* AlBi2N5Sc2 (R3m): PET-OMat-S (machine-learned potential) arithmetic mean of the Voigt and Reuss shear moduli 74.79 GPa, aggregate Young's modulus Y (VRH) 191.9 GPa, elastic stiffness c11 246.4 GPa, elastic stiffness c12 112.6 GPa, elastic stiffness c13 74.52 GPa, elastic stiffness c33 309.4 GPa
* ordered Sn0.2Ge0.8S0.2Se0.8 (R3m): SevenNet-l3i5 (machine-learned potential) arithmetic mean of the Voigt and Reuss shear moduli 14.66 GPa, aggregate Young's modulus Y (VRH) 38.28 GPa, elastic stiffness c11 74.33 GPa, elastic stiffness c12 28.49 GPa, elastic stiffness c13 26.52 GPa, elastic stiffness c33 28.01 GPa
* CoCuEr (Imma): PET-OMat-S (machine-learned potential) arithmetic mean of the Voigt and Reuss shear moduli 36.90 GPa, aggregate Young's modulus Y (VRH) 99.42 GPa, ν_H 0.347, polycrystalline longitudinal elastic wave velocity v_l 3.905 km/s, S-wave velocity of the polycrystalline material 1.889 km/s, elastic Debye temperature θ_D 253.5 K
* Ge2SiSn3 (I-4m2): rev-vdW-DF2 arithmetic mean of the Voigt and Reuss shear moduli 29.31 GPa, aggregate Young's modulus Y (VRH) 72.35 GPa, elastic stiffness c11 87.93 GPa, elastic stiffness c12 17.67 GPa, elastic stiffness c13 30.70 GPa, elastic stiffness c33 74.10 GPa
* AuCl3K4 (Pm-3m): MACE-MPA-0 (machine-learned potential) arithmetic mean of the Voigt and Reuss shear moduli 8.18 GPa, aggregate Young's modulus Y (VRH) 21.30 GPa, elastic stiffness c11 34.05 GPa, elastic stiffness c12 9.95 GPa, elastic stiffness c44 6.28 GPa, ν_H 0.303
* Tl2AgIrCl6 (P-3m1): PET-OMat-S (machine-learned potential) arithmetic mean of the Voigt and Reuss shear moduli 3.41 GPa, aggregate Young's modulus Y (VRH) 9.18 GPa, elastic stiffness c11 17.78 GPa, elastic stiffness c12 8.08 GPa, elastic stiffness c13 3.28 GPa, elastic stiffness c33 24.44 GPa
* BGaIn4P6 (C222): PET-OMat-S (machine-learned potential) arithmetic mean of the Voigt and Reuss shear moduli 40.14 GPa, aggregate Young's modulus Y (VRH) 101.2 GPa, ν_H 0.260, H_V (empirical estimate) 6.061 GPa, polycrystalline longitudinal elastic wave velocity v_l 5.265 km/s, S-wave velocity of the polycrystalline material 2.998 km/s
* Nb2MoZn (P4/mmm): MACE-MPA-0 (machine-learned potential) arithmetic mean of the Voigt and Reuss shear moduli 63.32 GPa, aggregate Young's modulus Y (VRH) 169.1 GPa, elastic stiffness c11 272.6 GPa, elastic stiffness c12 140.2 GPa, elastic stiffness c13 117.9 GPa, elastic stiffness c33 244.0 GPa